Calculated properties

crystal & space group & system & functional & remark & result \\
\hline
ZrO2:Si,Ce (3.12 and 3.12 cat%, respectively) in the monoclinic P21/c phase & - & stress-free, one quasi-random Zr30SiCeO64 cell & r2SCAN+rVV10 & - & mass density 5.757 g/cm^3; effective IR-active phonon frequency 349 cm-1 \\
one Cl atom on freestanding graphene with a single-ring hole passivated by 6 H atoms, one on each rim atom & - & - & r2SCAN+rVV10 & r2SCAN+rVV10 missed the one such barrier measured & penetration TS energy referenced to an adatom on the defect-free sheet 0.89 eV \\
(100) silicon with a 2×1 dimer reconstruction and every dimer atom singly H-terminated & - & etch step (*Si)2(*SiH)SnH + H2O2(g) → (*Si)(*SiH)SnH(OH) + *Si(OH) (H2O2 breaking the Sn-Si back bond; Sn in place of the reacting Si atom), 1.18 nm² cell & r2SCAN+rVV10 & its electronic state is in doubt; the saddle may be that of another motion & zero-point energy correction to the barrier relative to the adsorbed reactant -0.10 eV; ΔE_ZPE of the transition state vs. separated reactants -0.06 eV \\
the first intermediate in the aqueous cleavage of the Si-C bond of Si(OH)2F-CH3 (a cluster model of a low-k organosilicate) by two HF & - & 3 further explicit waters, etchant at 1 mol/L, its parts already together, associative path; at this point: adduct & B3LYP-D4/C-PCM & - & distance between the central Si and the leaving C 1.867 angstrom \\
La2O3(0001) (hexagonal, bare surface) & - & reaction LaCl3(NH3)* + 3 H* (on O) → La vacancy holding 3 H + LaCl3(NH3)(g) at a top La atom (originally bonded to 6 O), 1.20 nm² cell & HSE06-D3(BJ)//r2SCAN+rVV10 & not checked against measurements; a state may be metastable; the last uptake includes an O atom's return to its site & energy to desorb the etch product 5.13 eV \\
inward diffusion of P at the TiN(100) surface & - & 1.4 P atoms/nm², from its most stable site on the surface to that 2.15 to 4.3 Å deep & BEEF-vdW on rescaled rev-vdW-DF2 geometries & not checked against measurements; the saddle leads to a state with a displaced host atom & overall activation energy (no ZPE) 8.88 eV \\
(2×1) O overlayer of 0.5 ML coverage on Mo(110), O in threefold hollows & - & one impact of a neutral 25 eV Ar atom, incident along the normal, aimed at a point 0.1 Å from the highest atom, which is O, on a line that passes 0.10 Å from O 1.1 Å above the top and 1.65 Å from Mo at the top, slab at 0 K, depths below the host's highest atom, negative above it & r2SCAN molecular dynamics & one trajectory, not a mean & projectile depth d(t = 74.2 fs) -1.90 angstrom; projectile depth d(t = 97.6 fs) -2.52 angstrom; projectile depth d(t = 121.4 fs) -3.17 angstrom; projectile depth d(t = 145 fs) -3.82 angstrom; projectile depth d(t = 169.2 fs) -4.47 angstrom \\
Ir(111)-(2×2)-O (fcc hollow, 1/4 ML) & - & band of the Ru-O stretch of O bonded to two Ir and Ru (one mode per cell) at the reacting site after the step RuCp2 → Ru(C5H5)* + C5H5*, 1.0 nm² cell & r2SCAN+rVV10 & such values missed their lab check in r2SCAN+rVV10; the product may have lower forms & harmonic wavenumber 508 cm-1; harmonic wavenumber with deuterium substituted for hydrogen 500 cm-1 \\
free-standing (-101) slab of monoclinic (P21/c) HfO2 with 8 cation layers & - & with 3 NH3 taken up on each face per 35 Å² cell & r2SCAN+rVV10 & not checked against measurements & ⟨d_bond⟩ in cation layer 1 from the surface (both faces averaged) 2.130 angstrom; ⟨d_bond⟩ in cation layer 2 from the surface (both faces averaged) 2.128 angstrom; ⟨d_bond⟩ in cation layer 3 from the surface (both faces averaged) 2.126 angstrom; ⟨d_bond⟩ in cation layer 4 from the surface (both faces averaged) 2.125 angstrom \\
initially bare tetragonal SrTiO3(001), TiO2-ended, after replacing 9.9 O per nm² by S & - & 1.21 nm² cell & r2SCAN+rVV10 & a rebuilt layer, which a real surface needn't reach & initial mean Bader charge of surface Ti later bonded to 1 added S 2.32 e; final-state mean Bader charge of surface titanium bonded to 1 added S 2.25 e; initial mean bond distance to back-bonded O neighbors, intact bonds, for surface Ti that takes up 1 added S 1.961 angstrom; average backbond length to O after the modification for surface Ti bound to 1 of the added S (intact backbonds only) 1.970 angstrom \\
amorphous gallium zinc oxide with an atomic Ga:Zn ratio of 1:1 & - & nearest metal to an H on metal at an O vacancy holding two H (charge +2) & LAK ΔSCF on r2SCAN geometries & not checked against measurements; a learned potential made the glass; without the cell's charged background, about 0.2 eV higher per unit of positive charge; some sites include a lasting rearrangement of the glass & Ga 2p binding energy minus its mean value in the defect-free film (averaged over 7 Ga sites) 0.43 eV; minimum Ga 2p core-level shift (CLS) across 7 Ga sites, referenced to the mean Ga binding energy in the defect-free film 0.06 eV; Ga 2p core-level binding energy shift relative to the Ga average in the defect-free film (maximum over 7 sites where the atom is Ga) 0.68 eV \\
pristine copper (110) substrate & - & C atom (in C2H6N; bonded to 3 H and N; one of 2 alike) of the adsorbed product of the step SiMe3(NMe2) → SiMe3* + NMe2*, coverage 0.93 per nm² & RPBE ΔSCF on r2SCAN+rVV10 geometries & its lab check passed, but had no case like this; the product may have lower forms & C 1s BE (vs. EF, one-point calibration to experiment) 284.91 eV \\
C2H4 adsorbed on α-cristobalite SiO2(101) with 4.9 F per nm² & - & coverage 0.61 per nm², intact & HSE06-D3//r2SCAN+rVV10 & not checked against measurements & adsorption energy (negative if bound) -0.27 eV \\
alpha-Al2O3 & R-3c & interstitial Ni, charge +3, spin 1/2, about Ci symmetry, nucleus: O with 1 Ni at 1.85 Å and 4 Al at 1.91 to 2.17 Å, 1.85 Å from the atom with the most spin, mean of 2 alike & DD-PBE0 on HSE06 geometries & - & Fermi contact hyperfine coupling a_iso of ¹⁷O -10.7 MHz; ¹⁷O dipolar hyperfine coupling T (A∥ = a_iso + 2T) -0.44 MHz; ¹⁷O NQCC -4.66 MHz; spin density integrated over the atom's Voronoi cell -0.010 electrons \\
clean C54-TiSi2(001) & - & C atom (bonded to H and C, and to Si and Ti of the surface; one of 2 alike) of intact adsorbed C2H2, coverage 0.64 per nm² & RPBE ΔSCF on r2SCAN+rVV10 geometries & not checked against measurements; the thin slab distorts; the surface is metastable, as it has a lower form & vacuum-referenced C 1s binding-energy shift ΔEb (adsorbate-free work function φ added) from C attached to H and C in gaseous C2H2 -4.55 eV \\
cyclo[C(CHCHO)CHCHCHCH]* → cyclo[C(CHCH)CHCHCHCH]* + O* on Rh(100) & - & - & harmonic transition-state theory on r2SCAN+rVV10//rev-vdW-DF2 & the same calculation in rev-vdW-DF2 missed its lab check on barriers & log10 of the rate constant of the forward reaction in s⁻¹ at 200 °C -1.4; log10 of the rate constant of the forward reaction in s⁻¹ at 300 °C 1.1; log10 of the rate constant of the forward reaction in s⁻¹ at 400 °C 2.8; base-10 logarithm of the per-site reverse rate constant in s⁻¹ at 300 °C and unit coverages -0.5; reactive sticking coefficient at 300 °C (log10) 0.0 \\
reaction HfH(cyclo[CCHCHCHCH])CpCl* → HfHCpCl* + cyclo[CCHCHCHCH]* on Hf/N-terminated HfN(100) & - & - & harmonic transition-state theory on RPBE//rev-vdW-DF2 & - & log10 of the rate constant of the forward reaction in s⁻¹ at 200 °C -3.1; log10 of the rate constant of the forward reaction in s⁻¹ at 300 °C -0.3; log10 of the rate constant of the forward reaction in s⁻¹ at 400 °C 1.6; base-10 logarithm of the per-site reverse rate constant in s⁻¹ at 300 °C and unit coverages 3.9 \\
heavily Mg-doped InAlP2 (P-4m2) with 6.25% substitution on the Al sublattice (6.8×10²⁰ cm⁻³) & - & ordered alloy, periodic array of neutral dopants, at the undoped r2SCAN lattice, no spin-orbit coupling & r²SCAN & the same calculation in HSE06 missed its lab check & hole optical mass 0.681 m₀; ωp (unscreened) 1.17 eV \\
the aqueous cleavage of the Si-C bond of Si(OH)3-CH2SiH3 (a cluster model of SiC or SiCO) by water & - & 6 further explicit waters, in pure water, an alternative to the lowest path found, dissociative path & PBE0-D3(BJ)/SMD//B3LYP-D4 & this method missed its lab check; rough, as a constrained structure stands in for a saddle & ΔG‡(25 °C, largest rise from reactants or any earlier minimum) 173.0 kJ/mol \\
ordered Hf0.5Zr0.5O2 & Pc, No. 7 & (Y_Hf–Ga_Hf) defect complex, polar orthorhombic phase, Hf and Zr in alternate (001) planes, charge -1, spin 1/2, about C1 symmetry, nucleus: O with 1 Ga at 1.95 Å, 1 Zr at 2.27 Å and 1 Y at 2.52 Å, with the most spin & DD-PBE0 on HSE06 geometries & a lower, rearranged state exists & Fermi contact hyperfine coupling a_iso of ¹⁷O -44.9 MHz; ¹⁷O dipolar hyperfine coupling T (A∥ = a_iso + 2T) -102 MHz; ¹⁷O NQCC -10.4 MHz; spin density integrated over the atom's Voronoi cell 0.661 electrons \\
single Cu adatom at an A step (with a square microfacet) of Ag(111) & - & - & RPBE & the same calculation in r2SCAN+rVV10 missed its lab check on barriers & hop barrier on the terrace at the top of the step 0.072 eV; barrier to adatom hopping along the ascending step edge, on the lower terrace side 0.327 eV; step-edge crossing barrier for a downward hop, referenced to the adatom at the upper edge 0.367 eV; ΔEES for the hopping mechanism, ETS(descent) − ETS(terrace) 0.284 eV; activation energy for step descent via the exchange mechanism, starting at the upper edge 0.219 eV; ΔEES for the exchange mechanism, ETS(descent) − ETS(terrace) 0.136 eV \\
Cd adatom on freestanding 1T-PtSe2 (monolayer) with an isolated Pt vacancy & - & - & RPBE on r2SCAN+rVV10 geometries & the same calculation in r2SCAN+rVV10 missed its lab check; may not be converged & relative energy of the permeation transition state (reference: isolated atom) 0.73 eV; saddle-point energy for permeation through the sheet, relative to an adatom on the pristine sheet 0.32 eV \\
amorphous In-Ga-Zn oxide (In:Ga:Zn = 2:1:1) & - & Zn atom (bonded to 4 O; 3.64 Å from the defect) at an O vacancy holding one H (charge -1; as H on metal; the missing O was bonded to 1 In, 1 Ga and 1 Zn; nearest metals Zn at 1.5 Å, Ga at 1.8 Å, In at 2.0 Å, Ga at 2.7 Å and Zn at 3.5 Å) & r²SCAN & such values missed their lab check; a learned potential made the glass; the structure isn't a minimum in HSE06; it may ionize in a larger cell; metals trap two of the electrons, and in HSE06 such forms are almost never as stable as charge +1 & ⁶⁷Zn C_Q 23.8 MHz; η (EFG) 0.71 \\
interstitial H in non-crystalline Sn-Zn oxide of metal ratio Sn:Zn = 1:1 & - & 155-atom sample no. 3 & DD-PBE0 + transition-state theory with r2SCAN prefactors & a learned potential made the glass; the activation energy is too high, to judge by measurements on In-Ga-Zn oxides & log10 of the effective defect diffusivity in cm²/s at 100 °C, Fermi level at the conduction band minimum, including trapping at charge -1 -17.0; log10 of the effective defect diffusivity in cm²/s at 200 °C, Fermi level at the conduction band minimum, including trapping at charge -1 -13.6; log10 of the effective defect diffusivity in cm²/s at 300 °C, Fermi level at the conduction band minimum, including trapping at charge -1 -11.5; log10 of the effective defect diffusivity in cm²/s at 400 °C, Fermi level at the conduction band minimum, including trapping at charge -1 -10.1 \\
ZrSi2 & Cmcm & (010) surface, C49 structure, axes c < a < b, 22.3 Å slab, with a stepped cut in a cell of 3.67 × 7.37 Å & r²SCAN & - & workfunction (the lower of its 2 distinct values) 4.5 eV; workfunction (the higher of its 2 distinct values) 4.9 eV \\
zinc and tin co-doped AlN, rocksalt phase, at 8.33% and 8.33% of the cation sites, respectively & - & stress-free, one quasi-random Al40Zn4Sn4N48 cell & r2SCAN+rVV10 & - & cell volume normalized per cation site 17.44 Å^3 \\
NH2 adsorbate on the Ru(10-15) slab with a pre-existing adlayer of 1.8 Cp rings/nm² & - & 1.69 nm² cell & optB88-vdW//rev-vdW-DF2 & the same calculation in rev-vdW-DF2 missed its lab check on clean surfaces & formation energy referenced to gas-phase NH3 and H2 -1.11 eV \\
near-interface V_O–H defect in the Al2O3/GaN(0001) stack & - & 1.1 Å into the amorphous Al2O3 from interface 1, the Ga face, (0001), of GaN against Al2O3 & HSE06 & one site in one model; not checked against measurements & detachment energy of hydrogen as a free atom, with the charge state staying at 0 2.09 eV \\
bare Re(0001) & - & ordered monolayer of the thiol C18H38S (R-SH → RS* + ½ H2, R = octadecyl), 5.08 molecules per nm², 1 per cell & optB88-vdW on rev-vdW-DF2 geometries & not checked against measurements; noisy by about 0.05 eV & bare-substrate work function 5.25 eV \\
otherwise H-passivated Ge(001)-2×1 surface & - & reaction F* + H* → HF(g) (recombinative desorption) at neighbouring atoms of two dimers in one row (Ge-F and Sn-H), 2.56 nm² cell & transition-state theory on HSE06-D3(BJ)//r2SCAN+rVV10 with a ωB97M-V cluster correction & r2SCAN+rVV10 missed its lab check on barriers & base-10 logarithm of the barrier-crossing rate constant in s⁻¹ at 300 °C -2.8; base-10 logarithm of the barrier-crossing rate constant in s⁻¹ at 400 °C -0.4; base-10 logarithm of the barrier-crossing rate constant in s⁻¹ at 500 °C 1.3 \\
wurtzite aluminum nitride & - & Hg_Al defect, charge +1, spin 1, about Cs symmetry, nucleus: Hg with 4 N at 2.11 to 2.26 Å, part of the defect, 2.26 Å from the atom with the most spin & PBEsol on HSE06 geometries & the isotropic part lacks core polarization & A_iso(¹⁹⁹Hg) -412 MHz; anisotropic ¹⁹⁹Hg hyperfine constant b (A∥ = a + 2b) -35.4 MHz \\
amorphous mixed oxide of indium, gallium and zinc in the atomic proportions 2:3:1 & - & Ga atom (bonded to 4 O; 3.57 Å from the defect) at an O vacancy holding two H (charge 0; as two H on metals; the missing O was bonded to 1 In, 2 Ga and 1 Zn; nearest metals Ga at 2.0 Å, Ga at 2.2 Å, In at 2.3 Å, Zn at 2.8 Å and Ga at 3.4 Å) & r²SCAN & such values missed their lab check; a learned potential made the glass & gallium-71 quadrupolar coupling C_Q -8.6 MHz; η (EFG) 0.70 \\